Calculated properties

Compound & Space group & System & Theory & Remark & Electron work function [eV] \\
\hline
Au₂Ga₂Sn(0001) slab & P6₃/mmc & 6.4 Å thin film & HSE06 hybrid DFT & doubtful & 4.27 \\
HfTiTaPd(110) slab & P4mm & 6.8 Å thin film & DFT (PBEsol) & - & 4.30 \\
Ir₄Ni(100) slab & I4/m & 6.0 Å thin film & r2SCAN meta-GGA & - & 4.91 \\
Y2CuGa & Fm-3m & (110) surface, 7.4 Å film & DFT-LDA & - & 3.85 \\
YNi₂Ge(101̄0) slab & P6₃/mmc & 7.0 Å thin film & HSE06 hybrid DFT & - & 3.37 \\
Ba₄AgIn(101) slab & P4/mmm & 15.9 Å thin film & r2SCAN meta-GGA & - & 2.25 \\
MoRu₂Co(112̄0) slab & P6̄m2 & 4.0 Å thin film & DFT (PBEsol) & - & 4.26 \\
Rh₃BSn(100) slab & I4/mcm & 8.6 Å thin film & HSE06 hybrid DFT & - & 4.39 \\